Calculated properties

melt-quenched amorphous Ta–Al–Zr–O (22.5 at.% Ta, 4.9 at.% Al, 3 at.% Zr and 69.6 at.% O)
functional: r²SCAN+rVV10
remark: a learned potential made the glass; this method failed its lab check; its conductivities tend to be low
κAF at 100 K: 0.357 W/(m·K)
κAF at 150 K: 0.484 W/(m·K)
κAF at 200 K: 0.576 W/(m·K)
κAF at 250 K: 0.644 W/(m·K)
κAF at 400 K: 0.763 W/(m·K)
κAF at 500 K: 0.803 W/(m·K)

melt-quenched amorphous Si–Ti–O (28 at.% Si, 5.3 at.% Ti and 66.7 at.% O)
functional: r²SCAN+rVV10
remark: a learned potential made the glass; this method failed its lab check; its conductivities tend to be low
κAF at 100 K: 0.486 W/(m·K)
κAF at 150 K: 0.659 W/(m·K)
κAF at 200 K: 0.777 W/(m·K)
κAF at 250 K: 0.861 W/(m·K)
κAF at 400 K: 1.01 W/(m·K)
κAF at 500 K: 1.07 W/(m·K)

amorphous As9Se51Te40
functional: r²SCAN+rVV10
remark: a learned potential made the glass; this method failed its lab check; its conductivities tend to be low
κAF at 100 K: 0.128 W/(m·K)
κAF at 150 K: 0.133 W/(m·K)
κAF at 200 K: 0.135 W/(m·K)
κAF at 250 K: 0.135 W/(m·K)
κAF at 400 K: 0.136 W/(m·K)
κAF at 500 K: 0.137 W/(m·K)

melt-quenched amorphous Ga–In–Zn–O (22.5 at.% Ga, 10.8 at.% In, 8.3 at.% Zn and 58.3 at.% O)
functional: r²SCAN+rVV10
remark: a learned potential made the glass; this method failed its lab check; its conductivities tend to be low
κAF at 100 K: 0.456 W/(m·K)
κAF at 150 K: 0.595 W/(m·K)
κAF at 200 K: 0.687 W/(m·K)
κAF at 250 K: 0.750 W/(m·K)
κAF at 400 K: 0.848 W/(m·K)
κAF at 500 K: 0.878 W/(m·K)

melt-quenched amorphous SnSe (atomic ratio Sn:Se = 15:85)
functional: r²SCAN+rVV10
remark: a learned potential made the glass; this method failed its lab check; its conductivities tend to be low
κAF at 100 K: 0.119 W/(m·K)
κAF at 150 K: 0.124 W/(m·K)
κAF at 200 K: 0.126 W/(m·K)
κAF at 250 K: 0.127 W/(m·K)
κAF at 400 K: 0.129 W/(m·K)
κAF at 500 K: 0.129 W/(m·K)

melt-quenched amorphous SbTeSe (atomic ratio Sb:Te:Se = 18:31:51)
functional: r²SCAN+rVV10
remark: a learned potential made the glass; this method failed its lab check; its conductivities tend to be low
κAF at 600 K: 0.155 W/(m·K)

melt-quenched amorphous Ti–Ge–Al–O (16.8 at.% Ti, 11.7 at.% Ge, 5.8 at.% Al and 65.7 at.% O)
functional: r²SCAN+rVV10
remark: a learned potential made the glass; this method failed its lab check; its conductivities tend to be low
κAF at 100 K: 0.453 W/(m·K)
κAF at 150 K: 0.646 W/(m·K)
κAF at 200 K: 0.784 W/(m·K)
κAF at 250 K: 0.885 W/(m·K)
κAF at 400 K: 1.06 W/(m·K)
κAF at 500 K: 1.11 W/(m·K)

amorphous Sn52Ge28W20 oxide
functional: r²SCAN+rVV10
remark: a learned potential made the glass; this method failed its lab check; its conductivities tend to be low
κAF at 600 K: 0.690 W/(m·K)

amorphous Hf55Si45 oxide
functional: r²SCAN+rVV10
remark: a learned potential made the glass; this method failed its lab check; its conductivities tend to be low
κAF at 600 K: 0.728 W/(m·K)

melt-quenched amorphous GeTeS (atomic ratio Ge:Te:S = 30:21:49)
functional: r²SCAN+rVV10
remark: a learned potential made the glass; this method failed its lab check; its conductivities tend to be low
κAF at 600 K: 0.167 W/(m·K)

amorphous Hf59Al24Ta17 oxide
functional: r²SCAN+rVV10
remark: a learned potential made the glass; this method failed its lab check; its conductivities tend to be low
κAF at 600 K: 0.983 W/(m·K)

melt-quenched amorphous Hf–Mg–O (22.2 at.% Hf, 16.7 at.% Mg and 61.1 at.% O)
functional: r²SCAN+rVV10
remark: a learned potential made the glass; this method failed its lab check; its conductivities tend to be low
κAF at 600 K: 1.03 W/(m·K)

melt-quenched amorphous In–Ga–Zn–O (25.7 at.% In, 11 at.% Ga, 4.1 at.% Zn and 59.2 at.% O)
functional: r²SCAN+rVV10
remark: a learned potential made the glass; this method failed its lab check; its conductivities tend to be low
κAF at 600 K: 0.875 W/(m·K)

melt-quenched amorphous Sn–Zn–Ga–O (25.9 at.% Sn, 8 at.% Zn, 2.6 at.% Ga and 63.6 at.% O)
functional: r²SCAN+rVV10
remark: a learned potential made the glass; this method failed its lab check; its conductivities tend to be low
κAF at 600 K: 0.906 W/(m·K)

melt-quenched amorphous GeSbSe (atomic ratio Ge:Sb:Se = 22:18:60)
functional: r²SCAN+rVV10
remark: a learned potential made the glass; this method failed its lab check; its conductivities tend to be low
κAF at 100 K: 0.141 W/(m·K)
κAF at 150 K: 0.150 W/(m·K)
κAF at 200 K: 0.153 W/(m·K)
κAF at 250 K: 0.155 W/(m·K)
κAF at 400 K: 0.157 W/(m·K)
κAF at 500 K: 0.158 W/(m·K)

melt-quenched amorphous Al–Si–P–O (15.9 at.% Al, 15.2 at.% Si, 4.2 at.% P and 64.7 at.% O)
functional: r²SCAN+rVV10
remark: a learned potential made the glass; this method failed its lab check; its conductivities tend to be low
κAF at 100 K: 0.449 W/(m·K)
κAF at 150 K: 0.644 W/(m·K)
κAF at 200 K: 0.784 W/(m·K)
κAF at 250 K: 0.885 W/(m·K)
κAF at 400 K: 1.06 W/(m·K)
κAF at 500 K: 1.12 W/(m·K)